Simulation summary

When Sr2LaWO6 in No. 12 (biaxially strained by -0.5% in the (001) plane) is calculated with DFT (PBEsol), the volume is 15 Å³ per atom. We ran HSE06 hybrid DFT on BaCa2GaO4F in No. 140 and found that its volume is 14 Å³ per atom. We ran r2SCAN meta-GGA on NbWPtCu in Pmm2 (at 4 GPa) and found that its theoretical band gap is 0.0 eV. When NaHSe in P21/m is calculated with BEEF-vdW, the energy of formation is -0.6 eV per atom. Experiment gives NaHSe (II, R-3m) a formation enthalpy of -27.8 kcal/mol. When ordered Zr1.5Ti1.5Pb in No. 187 is calculated with BLYP, the density of states within about 0.2 eV of the Fermi level is 1.104 states/eV per atom. We ran r2SCAN meta-GGA on TeOBr4 in No. 87 and found that its theoretical smallest direct gap is 0.459 eV. When SmSeF in R-3m is calculated with SevenNet-0 (machine-learned potential), the lowest optical phonon at the zone centre (negative if imaginary) is 43.95 cm⁻¹. We ran DFT (PBEsol) on Rb2NaAuH6 in No. 139 and found that its theoretical smallest direct gap is 1.827 eV.